First-principles data

[LDA] Hf2IrCo2, (100) film, about 10 Å thick (on the ordered crystal's own axes), with Ru for the outermost Co: work function Φ = 3.7 eV